- stack of HfO<sub>2</sub> (monoclinic, (010) orientation) between TiN(001) electrodes with its oxygen content raised by 3.7 atoms/nm², La on Hf's site (2.8 Å into the monoclinic HfO2(010) from the electrode's outer plane; nearest its centre are La at 0.0 Å, O at 2.3 Å and O at 2.3 Å) in a stack: PBEsol on r²SCAN geometries (remark: atoms' shifts narrowly missed their lab check; one small model of the interface) defect-induced Hf 4f BE shift in the initial-state approximation (one atom, 3.5 Å from the defect center) -0.19 eV, defect-induced O 1s BE shift in the initial-state approximation (one atom, 3.6 Å from the defect center) -0.20 eV, defect-induced Ti 2p BE shift in the initial-state approximation (one atom, 3.6 Å from the defect center) -0.06 eV, defect-induced Hf 4f BE shift in the initial-state approximation (one atom, 3.6 Å from the defect center) -0.10 eV